Computed values

crystal; space group; case; method; remark; result
V5WC3; P3m1, #156; -; DFT (r2SCAN); -; formation energy per atom -0.52 eV/atom
Sc3Zr; Pmm2, #25; -; HISS+SOC; -; computed band-gap energy 0.00 eV
CsLiTeCl6; P312, #149; at 4 GPa; DFT-PBEsol; without LO-TO splitting; maximum zone-center phonon frequency (no LO-TO splitting) 353 cm⁻¹
PbFCl-type LaSF; -; -; DFT (r2SCAN); without LO-TO splitting; maximum zone-center phonon frequency (no LO-TO splitting) 340 cm⁻¹